Pt3Cu4 (R3m); PBEsol; average DOS within approximately ±0.2 eV of the Fermi level 0.494 states/eV per atom
Sc2CuC2 (C2/m); PBEsol; refractive index at 193 nm 1.577; imaginary refractive index (193 nm) 1.615
V6NO (R-3), on the lattice of Ti6NO; PBEsol+DMFT; maximum long-time d-shell magnetic moment in the paramagnetic phase 0.507 μ_B; max. instantaneous d moment 2.024 μ_B; quasiparticle mass enhancement 1.649
Eu2HgSeTe2 (I4/mmm); HSE06 (remark: doubtful: it relaxed to a cell whose proportions differ from the given one's by over 8%); largest local spin magnetic moment μ_spin 6.927 μ_B
AuGa3As2Se2 (P-4m2); HSE06; electron effective mass 0.04 mₑ
scandium(III) selenide (Immm); PBEsol; cell volume per atom 31 A^3/atom
Re2O2BrCl3 (C2); r²SCAN+rVV10; cell volume per atom 19 A^3/atom
Fe2AlGe (Fmm2); PBEsol; average DOS within approximately ±0.4 eV of the Fermi level 0.898 states/eV per atom; degree of spin polarisation around E_F -7.04 %; largest local spin magnetic moment μ_spin 0.082 μ_B; relative energy vs. the P4/mmm ordering with 67% heteroatomic pairs -4.977 meV atom⁻¹
MnFe3Ni8 (Fmmm), +1.5% shear strain between [001] and [010]; r2SCAN; average DOS within approximately ±0.4 eV of the Fermi level 0.656 states/eV per atom; degree of spin polarisation around E_F -56.43 %; largest local spin magnetic moment μ_spin 3.635 μ_B; strain energy E_s 1.017 meV atom⁻¹; shear stress 1.941 GPa
AgCu5Sn2 (Pmm2); HSE06; average DOS within approximately ±0.2 eV of the Fermi level 0.197 states/eV per atom
bcc germanium; r2SCAN; average DOS within approximately ±0.2 eV of the Fermi level 0.469 states/eV per atom; average Fermi velocity 16.52 10⁵ m/s
Y5PAs4 (Immm); AM05; average DOS within approximately ±0.2 eV of the Fermi level 0.112 states/eV per atom
Ni3PtCu3 (R3m); EAM (force field); cell volume per atom 12 A^3/atom
Mg2YAsO6 (R3), R3 order with 54% unlike pairs; mBEEF; cell volume per atom 11 A^3/atom
Fe3RhSi4 (R3); HSE06 (remark: doubtful); incompressibility 171 GPa
LaScAl2O6 (P4/mmm), at 9 GPa; r2SCAN; unit-cell edge length a 3.656 Å; lattice parameter c 7.296 Å; calculated density 5.685 g/cm^3; average distance from each atom to its closest neighbor 1.960 Å; shortest bond length from O to its first coordination sphere 1.764 Å; longest O–neighbour distance in the first coordination sphere 1.884 Å
Ti3SbO2 (P-3m1); PET-OMat-S (machine-learned potential); cell volume per atom 13 A^3/atom
Pd6NiBi (P4/mmm), +2% uniaxial strain along [001]; r2SCAN (remark: doubtful); cell volume per atom 16 A^3/atom
Sr2ScInTe4 (P2/m); PET-OMat-S (machine-learned potential); G_H 20.74 GPa; modulus of elasticity (Hill average) 51.28 GPa; Hill-averaged Poisson ratio 0.236; longitudinal wave velocity of the polycrystalline aggregate 3.415 km/s; speed of sound (shear waves, polycrystal) 2.006 km/s; Debye temperature from elastic constants 204.2 K
cesium hexafluoroaurate (R-3); r²SCAN+rVV10+SOC; ΔH_f -1.8 eV per atom
Cr5Cu (P4/mmm); HSE06; ΔH_f 1.2 eV per atom
C14H12N2S4 (P-1); HSE06+D3(BJ); calculated direct gap E_g,dir 1.607 eV; hole effective mass (harmonic mean over directions) 4.073 mₑ
MgCr5S8 (F-43m); HSEsol; net magnetization 1.1 μ_B/atom
SnTe2 (I4/mcm), on the lattice of PbTe2; LDA+SOC; average DOS within approximately ±0.2 eV of the Fermi level 0.235 states/eV per atom